Calculated properties

## a-Ta2O5 functionalized with OH at 4.7 groups/nm², Cl atom (in AlCl2; bonded to Al; accepting an H bond from O) of the adsorbed product of the step O-H* + AlCl3 → O-AlCl2* + HCl, adsorption density 0.79 nm⁻²
HSE06 ΔSCF on r2SCAN+rVV10 geometries results
remark: its lab check passed, but had no case like this; one small patch, and a learned potential made the glass; the surface is metastable, as it has a lower form; the product may have lower forms
Cl 2p3/2 core-level binding energy (CLBE, from the surface's pre-adsorption vacuum level, aligned to one measured peak): 203.15 eV

## adsorbate-free β-Ga2O3(010), Cl atom (bonded to 2 Ga of the surface) of reacted SiMe3Cl (split into C3H9Si (on O) and Cl (on Ga)), adsorption density 0.73 nm⁻²
PBEsol ΔSCF on r2SCAN+rVV10 geometries results
remark: its lab check passed, but had no case like this; the surface is metastable, as it has a lower form; other products may be lower
Cl 2p3/2 core-level binding energy (CLBE, from the surface's pre-adsorption vacuum level, aligned to one measured peak): 205.35 eV

## Ir(111), with a quarter layer of O in fcc hollows (2×2), Cl atom (bonded to 3 Ir of the surface) of reacted MoOCl4 (split into Cl3MoO (on Ir and O) and Cl (on Ir)), coverage 0.98 per nm²
r2SCAN ΔSCF on r2SCAN+rVV10 geometries results
remark: its lab check passed, but had no case like this; other products may be lower
Cl 2p3/2 BE (vs. E_F, one-point calibration to experiment): 198.50 eV

## Si0.5Ge0.5(100)-(2×1), with one Cl on each dimer atom, surface Cl atom (bonded to Zn of the adsorbate; 0.8 Å below the adsorbate-free surface's top heavy atom) beside reacted ZnEt2 (split into C2H5ClZn (with Cl from the slab, on Cl) and C2H5 (on Ge)), coverage 0.82 per nm²
r2SCAN ΔSCF on r2SCAN+rVV10 geometries results
remark: its lab check passed, but had no case like this; one random arrangement of the alloy; other products may be lower
Cl 2p3/2 core-level binding energy (CLBE, from the surface's pre-adsorption vacuum level, aligned to one measured peak): 203.97 eV

## a-InGaZnO4 functionalized with OH at 6.9 groups/nm², Cl atom (in AlCl; bonded to Al; accepting an H bond from O) of the adsorbed product of the step O-H* + O-AlMeCl* → (O)2AlCl* + CH4 (earlier: AlMe2Cl monomer binds at O-H and loses Me as CH4), adsorption density 0.86 nm⁻²
PBEsol ΔSCF on r2SCAN+rVV10 geometries results
remark: its lab check passed, but had no case like this; one small patch, and a learned potential made the glass; the surface is metastable, as it has a lower form; the product may have lower forms
Cl 2p3/2 core-level binding energy (CLBE, from the surface's pre-adsorption vacuum level, aligned to one measured peak): 203.44 eV

## pristine niobium (110) substrate, Cl atom (in Cl4Mo; bonded to Mo, and to 3 Nb of the surface; one of 4 alike) of the adsorbed product of the step MoCl5 → MoCl4* + Cl*, adsorption density 0.81 nm⁻²
RPBE ΔSCF on r2SCAN+rVV10 geometries results
remark: its lab check passed, but had no case like this; the product may have lower forms
Cl 2p3/2 BE (vs. E_F, one-point calibration to experiment): 200.00 eV

## α-quartz SiO2(10-10) with 7.6 vicinal silanols per nm², Cl atom (bonded to Al; accepting an H bond from O) of intact adsorbed AlMe2Cl, coverage 0.76 per nm²
PBEsol ΔSCF on r2SCAN+rVV10 geometries results
remark: its lab check passed, but had no case like this
Cl 2p3/2 core-level binding energy (CLBE, from the surface's pre-adsorption vacuum level, aligned to one measured peak): 204.40 eV

## hydroxylated monoclinic HfO2(-111), with 2.3 terminal OH and 2.3 bridging OH per nm², Cl atom (in Cl3HMoO; bonded to Mo, and to Hf of the surface; one of 2 alike) of the adsorbed product of the step O-MoCl4* + H2O → O-MoCl3(OH)* + HCl (earlier: MoCl5 binds at O-H and loses Cl as HCl), coverage 0.76 per nm²
PBEsol ΔSCF on r2SCAN+rVV10 geometries results
remark: its lab check passed, but had no case like this; the product may have lower forms
Cl 2p3/2 core-level binding energy (CLBE, from the surface's pre-adsorption vacuum level, aligned to one measured peak): 204.04 eV

## clean AlN(10-10), Cl atom (in Cl3Si; bonded to Si, and to Al of the surface; Cl-Si 2.24 Å, Cl-surface Al 2.34 Å) of the adsorbed product of the step Si2Cl6 → SiCl3* + SiCl3* (SiCl3 = trichlorosilyl), adsorption density 1.08 nm⁻²
r2SCAN ΔSCF on r2SCAN+rVV10 geometries results
remark: its lab check passed, but had no case like this; the product may have lower forms
Cl 2p3/2 core-level binding energy (CLBE, from the surface's pre-adsorption vacuum level, aligned to one measured peak): 204.80 eV

## Al2SiO5 on GaN(0001), added Cl atom (bonded to 1 Ga at 2.19 Å and 1 Al at 2.58 Å with an angle of 138°; 0.9 Å into the amorphous Al2SiO5 from the interface at the Ga face (0001) of GaN) at a Ga dangling bond (backed by three N) with added Cl (charge 0; 0.1 Å into the GaN from the interface at the Ga face (0001) of GaN) in a stack
r2SCAN ΔSCF on HSE06 geometries results
remark: atoms' shifts narrowly missed their lab check; one small model of the interface; includes a wider rearrangement of the stack
Cl 2p3/2 BE referenced to the GaN VBM (calibrated to a single experimental peak): 197.15 eV

## Mo(110) slab with a p(2×1) array of O adatoms in threefold-coordinated hollows (½ monolayer), Cl atom (bonded to Hf, and to Mo of the surface) of intact adsorbed HfCp2Cl2, adsorption density 0.89 nm⁻²
r2SCAN ΔSCF on r2SCAN+rVV10 geometries results
remark: its lab check passed, but had no case like this
Cl 2p3/2 BE (vs. E_F, one-point calibration to experiment): 198.80 eV

## clean TiN(100), Cl atom (in CH3AlCl; bonded to Al, and to Ti of the surface) of the adsorbed product of the step AlMe2Cl → AlMeCl* + Me*, adsorption density 0.86 nm⁻²
RPBE ΔSCF on r2SCAN+rVV10 geometries results
remark: its lab check passed, but had no case like this; the program warned about the relaxation's electronic state; the product may have lower forms
Cl 2p3/2 BE (vs. E_F, one-point calibration to experiment): 199.56 eV